C on Si's site next to C on Si's site in beta-Si3N4 (P63/m) (net spin 1 μB at charge -1 and 0 μB at charge -2, in a metastable form at charge -2) was studied in HISS + one-dimensional multiphonon theory with HSE06 coupling (remark: one charge is never the lowest (negative U); depends on where the coupling is taken; such values missed their lab check badly, and real capture can be far faster), where its direct multiphonon capture cross-section at 300 K (electron capture at charge -1) equals 5.1e-18 cm².